Simulation summary

When Rh at an Ta site in a-TaN (site-averaged) is calculated with PBEsol on r2SCAN geometries (remark: not checked against measurements; a learned potential made the glass; only 1 site gave a value; sites were chosen for an easy hop of the host's atom), the vacancy-hop activation energy relative to Ta self-diffusion (migration barrier difference minus binding energy) is -1.00 eV. When Rh at an Ta site in a-Ta50N32O18 (site-averaged) is calculated with r²SCAN (remark: not checked against measurements; a learned potential made the glass; only 1 site gave a value; sites were chosen for an easy hop of the host's atom), the vacancy-hop activation energy relative to Ta self-diffusion (migration barrier difference minus binding energy) is 0.59 eV.